Calculated properties

Q: What does r²SCAN shifted to the HSE06 gap give for Na8ZrSi6O18 (R-3m)?
A: The onset of direct absorption at 1 per μm is 6.74 eV, the theoretical onset above band gap is 0.45 eV, the onset of direct absorption at 10 per μm is 6.81 eV, the direct absorption at 589 nm is 0.00 per μm and the efficiency of an ideal solar cell 0.5 μm thick by direct absorption is 0.0 %.

Q: What does r2SCAN give for Mn2RhAuN (P4/mmm)?
A: The nearest neighbours (Mn–N) is 1.99 Å, the nearest neighbours (Rh–N) is 2.05 Å and the nearest neighbours (Rh–Au) is 2.82 Å.